## SrHfV2O8 (space group C2/m), +1.5% uniaxial strain along [001], other dimensions held
DFT (PBEsol) results
energy relative to the unstrained cell: 1.091 meV/atom
uniaxial stress, positive in tension: 1.491 GPa

## Cu1 Ga2 Li1 Se4 (space group I-42m, no. 121), uniaxial ε_[100] = +1%, ε⊥ = 0
DFT (r2SCAN) results
energy relative to the unstrained cell: 0.540 meV/atom
uniaxial stress, positive in tension: 0.768 GPa

## stannite Cu2CdSnS4 (space group I-42m, no. 121), under uniaxial strain of +1.2% in the [100] direction
DFT (r2SCAN) results
energy relative to the unstrained cell: 0.404 meV/atom
uniaxial stress, positive in tension: 0.518 GPa

## Cl4 Cs2 Rb1 Tl1 (space group I4/mmm, no. 139), under uniaxial strain of +2% in the [001] direction
SCAN+rVV10 results
energy relative to the unstrained cell: 1.648 meV/atom
uniaxial stress, positive in tension: 0.774 GPa

## BaAgAuF6 (space group C2), +2.25% shear strain between [001] and [010]
r2SCAN+D3(BJ)-ATM results
energy relative to the unstrained cell: 0.017 meV/atom
shear stress: 0.016 GPa

## Cd1 Li1 P1 Te4 (space group I-4, no. 82), uniaxial ε_[110] = -2.4%, ε⊥ = 0
DFT (PBEsol) results
energy relative to the unstrained cell: 1.448 meV/atom
uniaxial stress, positive in tension: -0.605 GPa

## NaAgYInI6 (space group R3), +1% biaxial strain in the (0001) plane
PET-MAD-S 1.6 (machine-learned potential) results
energy relative to the unstrained cell: 0.603 meV/atom
mean in-plane stress, positive in tension: 0.241 GPa

## CdHg3O4 (space group Pm), +2% biaxial strain in the (010) plane
r2SCAN+D3(BJ) results
energy relative to the unstrained cell: 5.347 meV/atom
mean in-plane stress, positive in tension: 2.617 GPa